{"compound": "TiNbAl4", "space_group": "Amm2", "system": "(010) surface, 3.9 Å film", "method": "revPBE", "remark": "doubtful: it includes the strain energy of another functional's geometry", "surface energy [J/m²]": 1.9}
{"compound": "BCTi2", "space_group": "P21/m, monoclinic", "system": "(1 0 0) face, 4.4 Å film", "method": "rev-vdW-DF2", "remark": "doubtful: it includes the strain energy of another functional's geometry", "surface energy [J/m²]": 2.0}
{"compound": "CN2Ta2W", "space_group": "Amm2, orthorhombic", "system": "(0 1 0) face, 13.2 Å film", "method": "DFT (PBEsol)", "surface energy [J/m²]": 3.6}
{"compound": "TaVC2", "space_group": "P4/mmm", "system": "(110) surface, 8.7 Å film", "method": "DFT (PBEsol)", "remark": "doubtful: it includes the strain energy of another functional's geometry", "surface energy [J/m²]": 1.7}
{"compound": "alpha-cristobalite O2Si", "space_group": "P41212, tetragonal", "system": "(0 0 1) face, 5.3 Å film", "method": "RPBE", "remark": "doubtful: it includes the strain energy of another functional's geometry", "surface energy [J/m²]": 1.8, "experiment": "O2Si (phase not stated): mean surface energy = 0.307 J/m² (silica)"}
{"compound": "orthorhombic PtSi", "system": "(0 0 1) face, 8.9 Å film", "method": "DFT (PBEsol)", "surface energy [J/m²]": 1.7}
{"compound": "NiPt3Si4", "space_group": "P21/m, monoclinic", "system": "(0 1 0) face, 3.5 Å film", "method": "SevenNet-0 (machine-learned potential)", "surface energy [J/m²]": 0.9}
{"compound": "NaCl-type InSe", "system": "(1 1 0) face, 8.4 Å film", "method": "r2SCAN meta-GGA", "remark": "doubtful: it includes the strain energy of another functional's geometry", "surface energy [J/m²]": 0.2}
{"compound": "body-centered cubic Nb", "system": "(1 1 0) face, 14.0 Å film", "method": "WC", "remark": "doubtful: it includes the strain energy of another functional's geometry", "surface energy [J/m²]": 2.3, "experiment": "Nb (Im-3m): mean surface energy = 2.1 J/m² (high temperature, printed temperature unit doubtful)"}
{"compound": "FeMnNi2", "space_group": "Pmmm, orthorhombic", "system": "(1 1 0) face, 6.3 Å film", "method": "DFT (PBE)", "surface energy [J/m²]": 1.9}
{"compound": "AuLi2NiO4", "space_group": "I-4m2, tetragonal", "system": "(1 0 0) face, 6.5 Å film", "method": "MACE-MPA-0 (machine-learned potential)", "surface energy [J/m²]": 0.4}
{"compound": "rock-salt BaTe", "space_group": "Fm-3m", "system": "(110) surface, 17.5 Å film", "method": "PET-MAD-S 1.6 (machine-learned potential)", "surface energy [J/m²]": 0.6}
{"compound": "Mg2Zn3S5", "space_group": "R3m", "system": "(11-20) surface, 7.7 Å film", "method": "PET-OMAD-S (machine-learned potential)", "surface energy [J/m²]": 0.5}
{"compound": "NZr", "space_group": "P63/mmc, hexagonal", "system": "(10-10) face, 11.0 Å film", "method": "r2SCAN meta-GGA", "remark": "doubtful: it includes the strain energy of another functional's geometry", "surface energy [J/m²]": 2.2}
{"compound": "MgHg2S3", "space_group": "P3m1", "system": "(11-20) surface, 6.2 Å film", "method": "r2SCAN meta-GGA", "surface energy [J/m²]": 0.4}
{"compound": "rutile HfO2", "system": "(0 0 1) face, 4.8 Å film", "method": "PET-OMat-S (machine-learned potential)", "surface energy [J/m²]": 2.2}
{"compound": "ordered ZnS0.5Se0.5", "space_group": "R3m, rhombohedral", "system": "(11-20) face, 5.8 Å film", "method": "DFT (PBEsol)", "surface energy [J/m²]": 0.5}
{"compound": "GaInSb2", "space_group": "P3m1", "system": "(11-20) surface, 8.8 Å film", "method": "DFT-LDA", "surface energy [J/m²]": 0.5}
{"compound": "GeNiPd", "space_group": "P4/nmm, tetragonal", "system": "(1 0 0) face, 3.6 Å film", "method": "MACE-MPA-0 (machine-learned potential)", "surface energy [J/m²]": 1.4}
{"compound": "orthorhombic GeNi", "system": "(1 0 0) face, 8.0 Å film", "method": "PW91", "remark": "doubtful: it includes the strain energy of another functional's geometry", "surface energy [J/m²]": 1.6}
{"compound": "ordered Cd0.5Hg0.5S0.5Se0.5", "space_group": "R3m, rhombohedral", "system": "(11-20) face, 8.5 Å film", "method": "PET-OMat-S (machine-learned potential)", "surface energy [J/m²]": 0.2}
{"compound": "InSn", "space_group": "C2/m, monoclinic", "system": "(0 1 0) face, 5.1 Å film", "method": "DFT (PBEsol)", "surface energy [J/m²]": 0.5}
{"compound": "PtSeTe", "space_group": "Cm, monoclinic", "system": "(0 1 0) face, 3.9 Å film", "method": "rev-vdW-DF2", "remark": "doubtful: it includes the strain energy of another functional's geometry", "surface energy [J/m²]": 0.7}
{"compound": "GeN2OSi", "space_group": "Cc, monoclinic", "system": "(0 1 0) face, 5.6 Å film", "method": "MACE-MPA-0+D3(BJ) (machine-learned potential)", "surface energy [J/m²]": 1.9}
{"compound": "ZrTiO4", "space_group": "C2/m", "system": "(100) surface, 10.4 Å film", "method": "rigid-ion Morse (force field)", "surface energy [J/m²]": 1.3}
{"compound": "brannerite-type CdV2O6", "space_group": "C2/m", "system": "(010) surface, 5.3 Å film", "method": "DFT (PBE)", "remark": "doubtful: it includes the strain energy of another functional's geometry", "surface energy [J/m²]": 0.5}
{"compound": "C2SiTi", "space_group": "P3m1, trigonal", "system": "(11-20) face, 6.4 Å film", "method": "DFT (PBE)", "surface energy [J/m²]": 1.9}
{"compound": "BaGa2Li2", "space_group": "I4/mmm, tetragonal", "system": "(1 0 0) face, 9.9 Å film", "method": "rSCAN", "remark": "doubtful: it includes the strain energy of another functional's geometry", "surface energy [J/m²]": 0.6}
{"compound": "Li2O", "space_group": "Fm-3m", "system": "(111) surface, 16.0 Å film", "method": "rigid-ion Morse (force field)", "surface energy [J/m²]": 0.7}
{"compound": "rock-salt RbCl", "space_group": "Fm-3m", "system": "(001) surface, 6.5 Å film", "method": "DFT (PBE)", "remark": "doubtful: it includes the strain energy of another functional's geometry", "surface energy [J/m²]": 0.1}
{"compound": "GaIrLi2", "space_group": "F-43m, cubic", "system": "(1 1 0) face, 8.4 Å film", "method": "SevenNet-0 (machine-learned potential)", "surface energy [J/m²]": 0.8}
{"compound": "ordered Mg0.5Zn0.5O", "space_group": "P3m1, trigonal", "system": "(11-20) face, 8.2 Å film", "method": "DFT (PBEsol)", "surface energy [J/m²]": 1.2}